Simulation summary

crystal  space group  method  remark  result
KRhO2  P-3m1  r2SCAN  without LO-TO splitting  highest Γ-point phonon frequency 508 cm⁻¹
V₄AlSnC₂  P-6m2  PBEsol  -  density of states N(E) averaged over approximately EF ± 0.2 eV 0.581 states/eV per atom; isotropic shear modulus μ (Hill approximation) 118.0 GPa; Hill-averaged Young's modulus 289.9 GPa; c11 327.8 GPa; c12 91.75 GPa; c13 113.5 GPa